zinc-blende ZnO / LDA / computed smallest direct gap 0.705 eV; vs experiment: band gap 3.27 eV (zinc blende)
rhombohedral Bi₂SSeTe (space group R3m), (0001) in-plane biaxial strain of -1% / PBE+D3(BJ) / energy relative to the unstrained cell 1.523 meV/atom / mean in-plane stress, positive in tension -0.842 GPa
orthorhombic distrontium silicide (space group Pnma) / HSE06@PBE / computed band gap 0.9 eV
FePdOSe (space group Pm) / LDA / energy of formation -0.6 eV/atom
tetragonal Sr₂InNbO₆ (strontium indium niobium oxide) (space group P4/mmm) / r²SCAN / energy of formation -2.8 eV/atom
beta′-TaRu, (001) in-plane biaxial strain of +2% / r²SCAN / density of states within about 0.2 eV of the Fermi level 1.084 states/eV per atom / mean Fermi velocity 4.401 10⁵ m/s
Bi2Se (space group P-3m1), +3% biaxial strain in the (10-10) plane, other dimensions held / PET-MAD-S 1.6 (machine-learned potential) / energy relative to the unstrained cell 13.09 meV/atom / mean in-plane stress, positive in tension 2.045 GPa
rhombohedral Ga₃Ge₂ (gallium germanide) (space group R3̄m) / r2SCAN+rVV10 (remark: doubtful: it includes the strain energy of another functional's geometry) / energy of formation 0.3 eV/atom